{"formula": "CH3 adsorbed on Si-terminated CoSi2(111) precovered with 2.7 Me-amd per nm²", "case": "1.49 nm² cell, Me-amd: N,N'-dimethylacetamidinate", "xc": "rev-vdW-DF2", "remark": "the layer has a lower arrangement that the search missed", "net QTAIM charge on the adsorbate [e]": -0.67, "adsorption-induced work function change [eV]": 0.07, "highest harmonic wavenumber of the adsorbate [1/cm]": 3007}
{"formula": "cubic Mo", "sg": "Im3̄m", "case": "cleavage through a sheet of Li on Mo sites in the (100) plane, 2.52 Li atoms/nm² (1 per 4 primitive surface cells), charge-neutral supercell, cleaved between atomic layers 1.58 Å apart", "xc": "RPBE on rescaled r2SCAN geometries", "remark": "the same calculation in r2SCAN missed its lab check; may be of another magnetic state", "E_seg per Li atom (bulk → relaxed cleavage surface, negative values weaken cohesion) [eV]": -2.29, "relative change in relaxed cleavage energy compared with the pristine crystal [%]": -15.3}
{"formula": "gaseous Ru(CO)3(OH2)", "case": "name: aquatricarbonylruthenium", "xc": "binary-encounter-Bethe (BEB) theory on G0W0 levels//ωB97X-D3(BJ)", "remark": "not checked against measurements", "Maxwellian EII rate coefficient at kT_e = 2 eV [m³/s]": 1.1e-15, "Maxwellian EII rate coefficient at kT_e = 3 eV [m³/s]": 6.1e-15, "Maxwellian EII rate coefficient at kT_e = 5 eV [m³/s]": 3e-14, "Maxwellian EII rate coefficient at kT_e = 10 eV [m³/s]": 1.3e-13}
{"formula": "Si(111):F with one F on every top-layer Si atom, plus 3.5 adsorbed F per nm²", "case": "1.15 nm² surface cell", "xc": "r2SCAN+rVV10", "remark": "a rebuilt layer, which a real surface needn't reach; this method missed its lab check on level shifts", "shift of the vacuum level from the unmodified surface, relative to the potential deep in the slab [eV]": -0.29}
{"formula": "the reaction Rh(cod)(Cp)* → Rh(Cp)* + cod* on Rh(111) precovered with 7.6 O per nm²", "case": "1.57 nm² cell, cod: 1,5-cyclooctadiene", "xc": "harmonic transition-state theory on r2SCAN+rVV10//rev-vdW-DF2", "remark": "the same calculation in rev-vdW-DF2 missed its lab check on clean surfaces' barriers; the layer has a lower arrangement that the search missed; the saddle has no imaginary mode on a rigid slab; the energy of spin polarization is rev-vdW-DF2's; the search may have missed a lower arrangement of the layer; DFT didn't follow the whole path; the slab's lower magnetic state isn't used; may be too fast, as any rise to the separated fragments isn't counted", "log10 of the unblocked reaction probability per gas-surface encounter at 300 °C (no blocking by the layer)": -9.1}
{"formula": "amorphous indium gallium zinc oxide with an atomic ratio of In:Ga:Zn = 1:4:1", "case": "O atom (bonded to 1 In, 1 Ga and 2 Zn; 2.65 Å from the defect) at an O vacancy with one H 2.0 Å away (charge -1; as H on metal; the missing O was bonded to 1 In and 2 Ga; the metals nearest to the vacant site are Ga at 1.5 Å, In at 1.6 Å, Ga at 2.3 Å, Ga at 3.3 Å and Zn at 3.6 Å)", "xc": "r2SCAN meta-GGA", "remark": "such values missed their lab check; a learned potential made the glass; metals trap two of the electrons, and in HSE06 such forms are almost never as stable as charge +1", "electric quadrupole coupling constant C_Q of the O-17 nucleus [MHz]": 2.29, "quadrupole asymmetry parameter η": 0.54}
{"formula": "fluorinated monoclinic ZrO2(-111), with 18.0 F per nm²", "case": "reaction Zr* + 4 F* + 3 Htfac(g) → Zr vacancy + ZrF(tfac)3(g) + 3 HF(g) (tfac = trifluoroacetylacetonate) at a top Zr atom (originally bonded to 6 F; already out on the surface, 6.4 Å from its lattice site), in a rebuilt form of the surface, 1.33 nm² cell", "xc": "r2SCAN+rVV10", "remark": "this method missed its lab check on which materials etch; the surface has many rebuilt forms, and lower ones may exist; the surface is metastable, as it has a lower form", "overall energy of reaction per atom etched [eV]": 2.20}
{"formula": "α-AlF3(01-12) at its sixfold site", "case": "reaction Al(acnac)3* → Al vacancy + Al(acnac)3(g) (acnac = 4-iminopent-2-en-2-olate) at a top Al atom (originally bonded to 6 F), 1.92 nm² cell", "xc": "r2SCAN+rVV10", "remark": "not checked against measurements; a state may be metastable; crowded by its periodic images", "etch product desorption energy [eV]": 4.31}
{"formula": "clean InAs (110)", "case": "reaction PH3(g) → PH2* + H* (dissociative adsorption; PH2 goes to the In atom and H to the As atom) at two bonded surface atoms (bare In and bare As), 1.57 nm² surface cell", "xc": "transition-state theory on rev-vdW-DF2//r2SCAN+rVV10", "remark": "r2SCAN+rVV10 missed its lab check on barriers", "log10 of the reaction rate per free site in s⁻¹ from the gas at 1 Torr and 400 °C": -3.2, "log10 of the reaction rate per free site in s⁻¹ from the gas at 1 Torr and 550 °C": -2.0, "log10 of the reaction rate per free site in s⁻¹ from the gas at 1 Torr and 700 °C": -1.2, "base-10 logarithm of the rate constant (s⁻¹) at 400 °C, with the adsorbed state as the initial state": 2.8, "base-10 logarithm of the rate constant (s⁻¹) at 550 °C, with the adsorbed state as the initial state": 4.5, "base-10 logarithm of the rate constant (s⁻¹) at 700 °C, with the adsorbed state as the initial state": 5.7}
{"formula": "thermal ALD of TiSi2 on Si-terminated C49-TiSi2(021) (axes a < c < b) from Ti(N(CH3)2)2Cl2, then SiHCl3, then H2", "case": "doses: 10 Pa for 2 s then 100 Pa for 10 s then 100 Pa for 10 s, with 5 s purges", "xc": "a mean-field microkinetic model on rev-vdW-DF2 (worse than guessing on published processes)", "remark": "this model missed its lab check; growth from the precursor alone may be false; the model has no sink for the precursor's carbon, so any that stays limits growth; some by-products' volatility is assumed; no growth of TiSi2, with solid TiN favoured; that may be false, as this functional puts deposition too far uphill; the precursor alone deposits more if its residues can form a compound", "net GPC (Si, 300 °C) [atoms/nm²]": -0.012, "net GPC (Ti, 300 °C) [atoms/nm²]": -0.0058}
{"formula": "amorphous indium gallium zinc oxide with an atomic ratio of In:Ga:Zn = 3:1:1", "case": "In atom (bonded to 6 O; 3.48 Å from the defect) at an O vacancy holding one H (charge +1; as H on metal; the missing O was bonded to 2 In, 1 Ga and 1 Zn; nearest metals Ga at 1.8 Å, Zn at 2.3 Å, In at 2.6 Å, In at 2.9 Å and In at 3.1 Å)", "xc": "r2SCAN meta-GGA", "remark": "not checked against measurements; a learned potential made the glass; without the cell's charged background, about 0.2 eV higher per unit of positive charge; with the core hole its sign may differ", "initial-state ΔBE(In 1s) vs. the In mean in the defect-free film [eV]": -0.04, "initial-state contribution to the In 1s binding energy shift, referenced to the same atom with no defect present [eV]": 0.16}
{"formula": "amorphous In-Ga mixed oxide with a molar In-to-Ga ratio of 1:5", "case": "Ga atom (bonded to 4 O; 2.54 Å from the defect) at an O vacancy holding one H (charge -1; as H on metal; the missing O was bonded to 1 In and 2 Ga; nearest metals Ga at 1.4 Å, Ga at 1.6 Å, In at 2.4 Å, Ga at 2.8 Å and Ga at 3.4 Å)", "xc": "HSE06 on r2SCAN geometries", "remark": "such values missed their lab check; a learned potential made the glass; metals trap two of the electrons, and in HSE06 such forms are almost never as stable as charge +1", "gallium-71 quadrupolar coupling C_Q [MHz]": 22.6}
{"formula": "O-deficient, N-doped monoclinic Hf₀.₅Zr₀.₅O₂ (P21/c), 3.12% of anion sites holding N and 1.56% of O sites empty for charge neutrality", "case": "lattice-matched to the polar phase's (001) plane under -2% biaxial strain, own minimum-energy orientation, cation disorder from a single Hf₁₆Zr₁₆O₆₁N₂ SQS", "xc": "r2SCAN+rVV10", "remark": "not checked against measurements", "energy difference from the polar Pca2_1 film, E − E_film(Pca2_1) [meV per formula unit]": -37.1}
{"formula": "(001)Si/SiO₂ structure", "case": "O atom (bonded to 2 Si at 1.63 Å with an angle of 129°; 2.8 Å from the defect's centre; 2.1 Å into the amorphous SiO2 from the interface) at an O dangling bond (backed by one Si) with added OH (charge 0; 3.0 Å into the amorphous SiO2 from the interface) in a stack", "xc": "r2SCAN ΔSCF on HSE06 geometries", "remark": "atoms' shifts narrowly missed their lab check; one small model of the interface", "ΔEB(O 1s) relative to the same atom in the defect-free system [eV]": -0.21}
{"formula": "first reaction intermediate in the hydrolytic scission of the Si–O linkage of Si(OH)F₂–OSiH₃ (modelling SiO₂) by H2O in water", "case": "6 further explicit waters, in pure water, associative path; at this point: adduct", "xc": "ωB97M-V/SMD//B3LYP-D4", "WBI(Si–O_leaving)": 0.69, "central Si atomic charge (IAO) [e]": 1.97, "IAO charge on the leaving O [e]": -1.03}
{"formula": "reaction Mo((CH3)3CN)2(N(CH3)2)2* → Mo(CH3C(CH2)(CH3)N)((CH3)3CN)(N(CH3)2)2* + H* on Si-terminated tetragonal MoSi2(112) precovered with 1.8 (CH3)3CN per nm²", "case": "surface cell area 1.65 nm²", "xc": "harmonic transition-state theory on rev-vdW-DF2", "remark": "this method missed its lab check on clean surfaces' barriers; the surface itself rearranges; may be too fast, as any rise to the separated fragments isn't counted", "log10 k_fwd (s⁻¹) at 200 °C": -6.8, "log10 k_fwd (s⁻¹) at 300 °C": -3.3, "log10 k_fwd (s⁻¹) at 400 °C": -0.8, "log10 of the unblocked reaction probability per gas-surface encounter at 300 °C (no blocking by the layer)": -17.3}
{"formula": "Ag(111) surface carrying 3.5 adsorbed bromine atoms per nm², with no termination before adsorption", "case": "0.86 nm² surface cell", "xc": "r2SCAN+rVV10", "remark": "from a provisional projection", "mean Br–Ag pair ICOHP at the fcc adsorption site (added Br coordinated by 3 Ag) [eV]": -0.92, "mean ICOBI per Br–Ag bond for Br adsorbed in an fcc hollow and coordinated to 3 Ag": 0.16}
{"formula": "wurtzite ZnO", "sg": "P6₃mc", "case": "S-on-O substitution neighboring a N-on-O substitution, charge 0, spin 1/2, about Cs symmetry, nucleus: O with 4 Zn at 1.97 to 1.99 Å, 3.13 Å from the atom with the most spin, mean of 2 alike", "xc": "PBEsol on HSE06 geometries", "¹⁷O isotropic hyperfine coupling constant [MHz]": -7.71, "¹⁷O dipolar hyperfine coupling T (A∥ = a_iso + 2T) [MHz]": -5.52, "nuclear quadrupole coupling constant of ¹⁷O [MHz]": -0.23, "N↑ − N↓ in the atom's Voronoi cell [electrons]": 0.033}
{"formula": "amorphous Ga-Zn mixed oxide with a molar Ga-to-Zn ratio of 1:2", "case": "Zn atom (bonded to 4 O at 1.92 to 2.02 Å), pristine, quenched model 6", "xc": "r2SCAN with semicore states", "remark": "such values missed their lab check; a learned potential made the glass", "QCC C_Q for Zn-67 [MHz]": 17.5}
{"formula": "the reaction Ru(acac)2(CO)2* + H* → Ru(acac)(CO)2* + Hacac* on Ru(10-15) precovered with 8.9 H per nm²", "case": "1.69 nm² cell, Hacac: acetylacetone (enol), acac: acetylacetonate", "xc": "rev-vdW-DF2", "remark": "this method missed its lab check on clean surfaces' barriers; the clean surface was searched harder than the layer; DFT didn't follow the whole path; it binds differently on the clean surface; the clean surface's cell may differ in width; the clean surface's value is doubtful", "ETS(covered) − ETS(clean), both relative to the gas phase [eV]": 1.63}
{"formula": "surface reaction Ir(CH₂CHCH₂)(CO)₃(ads) + O(ads) → Ir(CO)₃(ads) + CH₂CH(CH₂)O(ads) on Ir(100)", "xc": "r2SCAN+rVV10//rev-vdW-DF2", "remark": "the same calculation in rev-vdW-DF2 missed its lab check; no saddle was found on the path", "peak energy of the proposed reaction pathway with respect to the separately adsorbed reactants [eV]": 2.40}
{"formula": "amorphous indium gallium zinc oxide with an atomic ratio of In:Ga:Zn = 5:1:3", "case": "In atom (bonded to 5 O; 2.84 Å from the defect) at an O vacancy (charge 0; the missing O was bonded to 3 In and 1 Zn; nearest metals Zn at 1.7 Å, In at 2.0 Å, In at 2.2 Å, In at 2.8 Å and Zn at 3.0 Å)", "xc": "LAK on r2SCAN geometries", "remark": "such values missed their lab check, which had only other elements; a learned potential made the glass; it may ionize in a larger cell", "QCC C_Q for In-115 [MHz]": -303}
{"formula": "otherwise H-terminated Ge(111)", "case": "reaction F* + H* → HF(g) (recombinative desorption) at two neighbouring top atoms (Ge-F and Sn-H), 1.25 nm² surface cell", "xc": "RPBE//r2SCAN+rVV10", "remark": "not checked against measurements", "ΔE to the non-interacting products (reaction energy) [eV]": 0.97, "reaction energy, final state = products on the surface before desorption [eV]": 0.91, "desorption energy of the volatile product [eV]": 0.07}
{"formula": "In substituting for Si near the a-SiO₂/a-InGaZnO₄ interface", "case": "interface 1, depth 0.2 Å into a-SiO₂, 4 oxygen neighbors", "xc": "r2SCAN meta-GGA", "remark": "one site in one model; shallow levels aren't counted", "lowest-formation-energy charge state with the Fermi level at the valence band edge of amorphous InGaZnO₄ [e]": 0.00, "stable charge state with the Fermi level at the conduction band minimum of a-InGaZnO₄ [e]": -1}